Calculated properties

[hybrid DFT (HSE06)] titanium platinum nickel germanide Ti3Pt2NiGe3 (Imm2, orthorhombic): formation energy = -0.93 eV per atom